Calculated properties

1. Ga₄Sr₃ (space group Immm), (100) surface plane, d_slab = 8.6 Å: DFT (PBEsol) surface energy σ 0.83 J/m2